Calculated properties

Crystal & Space group & System & Theory & d_min(Ar-N) [Å] & d_min(Ar-Ti) [Å] & Ar offset from the closest perfect-lattice Ti position (a vacancy) [Å] \\
\hline
TiN & Fm-3m & Ar trapped at a vacancy of Ti, Ar next to 6 N and 12 Ti & r2SCAN & 2.39 & 2.99 & 0.00 \\